Computed values

With v2-sregTM, we obtain for Ru substituting for Ni in B2 NiAl (space group Pm-3m) (1 in 16) a DOS near EF (about ±0.4 eV) of 0.460 states/eV per atom.

With BEEF-vdW, we obtain for Sn substituting for Ru in Ba3ZrRu2O9 (space group P63/mmc) (1 in 4) a DOS near EF (about ±0.4 eV) of 0.453 states/eV per atom.

With HSE06, we obtain for Bi_S^{0} in potassium bismuth sulfide (KBiS2) (space group P-3m1, no. 164) (36-atom supercell, elemental reference states) (remark: doubtful: it includes the strain energy of another functional's geometry) a formation enthalpy of 2.99 eV.

Calculations on ScCu5Ga6Si (space group P1) (far pair) with vdW-DF3-opt1 yield a DOS near EF (about ±0.4 eV) of 0.279 states/eV per atom.

Calculations on Ga_Sn in CrRh6Sn (space group P4/mmm, no. 123) (substitution level 1/4) with PBEsol+DMFT yield a maximum long-time d-shell magnetic moment in the paramagnetic phase of 1.167 μB and a maximum equal-time d-shell moment of 2.428 μB.

With r2SCAN+SOC, we obtain for KTlAu2Te2 (space group P-3m1, no. 164) a formation energy from the elements of -0.47 eV atom⁻¹.

With r2SCAN, we obtain for a neutral Ir vacancy in IrRh2Al3 (space group P4/mmm) (24-atom cell) an average outward movement of the atoms coordinating the defect site of -0.079 Å and a largest displacement of a host atom of 0.079 Å.

Calculations on Au5Ag2In3 (space group C2/c, no. 15) with r2SCAN+SOC yield a DOS near EF (about ±0.4 eV) of 0.294 states/eV per atom.

Calculations on SrAg4 (space group I4/mmm, no. 139) with r2SCAN yield a DOS near EF (about ±0.4 eV) of 0.338 states/eV per atom.

Calculations on ThOPo (space group P4/nmm) with HSE06 yield a computed max. energy gap near EF of 1.060 eV and a computed HOMO-LUMO gap of 1.060 eV.

Calculations on a hexagonal tantalum diboride(10-11) slab (t_film = 8.3 Å) with r2SCAN yield a DOS near EF (about ±0.2 eV) of 0.211 states/eV per atom.

Calculations on LiNi2IO6 (space group R3, no. 146) with HISS yield a computed max. energy gap near EF of 3.102 eV, a computed HOMO-LUMO gap of 3.102 eV and a largest atomic spin magnetic moment of 1.740 μB.

With PBEsol, we obtain for Lu2Au2Sn (space group P42/mnm) a formation energy from the elements of -0.85 eV atom⁻¹.

With HSE06, we obtain for Fe substituting for Rh (site 1 of 4) in Rh8Pt3 (space group C2/m) (1 in 24) (remark: doubtful: it includes the strain energy of another functional's geometry) a substitution energy of -2.37 eV.

With GW (G0W0 from HSE06), we obtain for KNa3H4S4 (space group P1, no. 1) a median optical excitation energy of 10.62 eV.

Calculations on a W4C3(11-20) slab (space group R-3m, no. 166) (t_film = 6.0 Å) with PBEsol yield a DOS near EF (about ±0.2 eV) of 0.550 states/eV per atom.